At the r2SCAN+rVV10 level, orthorhombic F1 H1 Li1 (#69) shows a volume of 8 A^3/atom.
According to r2SCAN meta-GGA, cubic Cu3 O4 Sr1 (#223) has a VB1–VB2 splitting in the spin channel of the VBM of 0.08 eV.
At the r2SCAN meta-GGA level, tetragonal P1 Pt3 Sr1 (#99) shows an orbital-resolved DOS at EF for Sr 4d (eV⁻¹ per Sr atom) of 0.31, an orbital-resolved DOS at EF for Pt 5d (eV⁻¹ per Pt atom) of 0.53 and an orbital-resolved DOS at EF for P 3p (eV⁻¹ per P atom) of 0.56.
According to r2SCAN meta-GGA, orthorhombic Al1 Cu5 La12 (#71) has a heat of formation of -0.1 eV atom⁻¹.
At the r2SCAN meta-GGA level, tetragonal Fe2 Ni1 U1 (#123) shows a magnetization of 0.34 T and a spin polarisation at the Fermi level of -87 %.
At the HSE06 hybrid DFT level, orthorhombic Ni1 Pt2 Rb2 S4 (#69) shows a computed bandgap energy of 2.0 eV.
At the HSE06 hybrid DFT level, tetragonal Ca1 O1 Sn1 Sr2 (#123) shows a computed Eg (with SOC) of 0.00 eV.
At the r2SCAN meta-GGA level, tetragonal Ba4 F10 Rb1 (#139) shows a volume of 20 A^3/atom.
At the r2SCAN+rVV10 level, tetragonal Cs1 H1 Rb2 Te1 (#123) shows a mean Bader charge on cesium atoms of 0.71 e, a mean Bader charge on rubidium atoms of 0.77 e, a mean Bader charge on hydrogen atoms of -0.75 e and a mean Bader charge on tellurium atoms of -1.50 e.
According to r2SCAN meta-GGA, tetragonal Au1 Ni2 Sc2 (#127) has a density of states at the Fermi energy of 0.72 per eV per atom.
At the r2SCAN meta-GGA level, cubic Ag1 Hf1 Pd1 Zn1 (#216) shows an average atomic basin volume of hafnium from Bader analysis of 13.5 Å3, an average atomic basin volume of palladium from Bader analysis of 20.3 Å3, an average atomic basin volume of silver from Bader analysis of 18.9 Å3 and an average atomic basin volume of zinc from Bader analysis of 13.8 Å3.
At the r2SCAN meta-GGA level, cubic Ni3 O1 Pt1 (#221) (remark: metallic, and in good metals electrons carry most of the heat) shows a Pugh ratio (K/G) of 2.27, a longitudinal sound velocity vL of 4.83 km s⁻¹, a transverse sound velocity of 2.55 km s⁻¹, a vm of 2.85 km s⁻¹, a θ_Debye of 378 K and a κL,min of 1.1 W/(m·K).
At the r2SCAN+SOC level, Y2MnAl3 (P63/mmc) shows a magnetocrystalline anisotropy K of -0.057 MJ/m³, a magnetocrystalline anisotropy energy of -0.043 meV per magnetic atom and a spin magnetisation of 0.35 T.
At the r2SCAN meta-GGA level, hexagonal Ni1 Pt2 Y3 Zn3 (#189) shows a nearest-neighbour bond length d(Ni–Zn) of 2.53 angstrom, a nearest-neighbour bond length d(Pt–Zn) of 2.82 angstrom and a nearest-neighbour bond length d(Y–Ni) of 2.89 angstrom.
According to r2SCAN meta-GGA, monoclinic Ir1 Si2 Ta2 (#12) has a density of states at the Fermi energy of 0.29 per eV per atom.
According to r2SCAN+U, monoclinic Ni1 O8 Te3 Zn1 (#5) has a volume of 14 A^3/atom.
At the r2SCAN+rVV10 level, orthorhombic Ba3 Bi4 (#63) shows a volume of 39 A^3/atom.
According to r2SCAN meta-GGA, tetragonal Co1 Gd1 Si3 (#107) has a density of states at the Fermi energy of 0.30 per eV per atom.
According to r2SCAN+SOC, monoclinic NaMgPSO3·9H2O (#4) has a r2SCAN band gap with spin-orbit coupling of 4.82 eV.
At the r2SCAN meta-GGA level, tetragonal Al1 Ni4 (#87) shows a stiffness coefficient c16 of -41.3 GPa.
At the r2SCAN meta-GGA level, monoclinic Ba2 In2 Sn3 (#12) shows a spectral width of the indefinite-permittivity range of 0.00 eV and an interband ε2 averaged over 800–2500 nm of 37.
At the r2SCAN meta-GGA level, orthorhombic Co1 Cu1 Ge4 Y2 (#38) shows a stiffness coefficient c11 of 145 GPa, a stiffness coefficient c12 of 77.7 GPa, a stiffness coefficient c13 of 96.9 GPa, a stiffness coefficient c22 of 139 GPa, a stiffness coefficient c23 of 71.0 GPa and a stiffness coefficient c33 of 173 GPa.
According to HSE06 hybrid DFT, Ac3Cu2MnO9 (P-3m1) has a computed Eg^dir of 1.12 eV and a computed Eg (with SOC) of 1.03 eV.
According to r2SCAN+rVV10, LiAu2F8 (C2/m) has an in-plane electron effective mass of 4.7 m_e, a density of states effective mass for electrons of 5.4 m_e, an effective density of states in the conduction band at room temperature of 3.2e+20 per cm³, a CB1–CB2 separation within the CBM spin channel of 2.26 eV, an effective mass (holes) of 5.8 m_e and a hole mass mh along the layers of 4.3 m_e.
At the r2SCAN meta-GGA level, tetragonal Ir5 Mg1 Ti4 (#123) shows a ħω_p (intraband, unscreened) of 3.93 eV, a smallest eigenvalue of the unscreened plasma frequency tensor of 3.48 eV, a lowest plasmon frequency of 13.94 eV, a solar energy absorption of an opaque layer of 42 %, a VLT (10 nm film) of 16 % and a spectral width of the indefinite-permittivity range of 0.00 eV.
At the r2SCAN+U level, tetragonal Ba1 Na1 O4 U1 (#107) shows a heat of formation of -3.1 eV atom⁻¹.
At the HSE06 hybrid DFT level, tetragonal Pa1 Pu1 S4 (#123) shows a computed Eg^dir of 1.15 eV.
At the r2SCAN meta-GGA level, tetragonal Ga4 In1 Pt3 Sr2 (#115) shows a density of states at the Fermi energy of 0.48 per eV per atom.
At the r2SCAN meta-GGA level, trigonal Ag1 Cl6 Li1 Tc1 (#163) shows a computed Eg^dir of 1.58 eV.
At the HSE06 hybrid DFT level, Rb2K3WO6 (C2/m) shows a computed Eg^dir of 0.69 eV.
At the r2SCAN meta-GGA level, La8RuRh3 (C222) shows a nearest-neighbour bond length d(La–Ru) of 2.80 angstrom and a nearest-neighbour bond length d(La–Rh) of 2.84 angstrom.
At the r2SCAN meta-GGA level, tetragonal Au3 Ta1 (#123) shows a DOS(EF) (with SOC) of 0.54 per eV per atom.